First-principles data

According to r2SCAN ΔSCF on r2SCAN+rVV10 geometries, a surface Hf atom (bonded to 4 O, and to 2 O of the adsorbate; 0.8 Å below the adsorbate-free surface's top heavy atom) beside intact adsorbed Mo(CO)6 on bare monoclinic HfO2(001) (coverage 0.95 per nm²) (remark: its lab check passed, but had no case like this; the surface is metastable, as it has a lower form; its calibration, in a metal, may not carry over; a bond of the surface opens; less sure, as electrons probably drifted into a level that the hole pulls down; less sure for a transition metal in a compound) has a Hf 4f7/2 BE (vs. E_vac of the adsorbate-free surface, one-point calibration to experiment) of 22.26 eV.